Simulation summary

Y2CoPtGa4Al8 [I4/mmm, tetragonal] by r²SCAN → density 5.460 g/cm³, mean distance to the nearest neighbour 2.500 Å, lattice constant a 5.851 Å, lattice constant c 16.46 Å, mean distance from the Co site to its 8 nearest neighbours 2.402 Å
NbSi [P6_3/mmc, hexagonal] by r²SCAN → density 6.258 g/cm³, mean distance to the nearest neighbour 2.661 Å, lattice constant a 3.048 Å, lattice constant c 7.982 Å, shortest distance from Nb to another atom 2.661 Å